At the DFT (r2SCAN) level, an O atom (bonded to 1 In, 2 Ga and 1 Zn; 3.66 Å from the defect) at an O vacancy (charge 0; the missing O was bonded to 1 Ga and 3 Zn; nearest metals Zn at 1.7 Å, Ga at 1.8 Å, Zn at 2.2 Å, Zn at 3.3 Å and Zn at 3.5 Å) in amorphous InGaZnO4 of low density (5.53 g/cm³) (remark: such values missed their lab check; a learned potential made the glass) shows a C_Q(¹⁷O) of -2.71 MHz and an asymmetry η<sub>Q</sub> of the quadrupole coupling tensor of 0.45.